1. GaSc₆YN₈ (Cmmm): r²SCAN computed band-gap energy 0.66 eV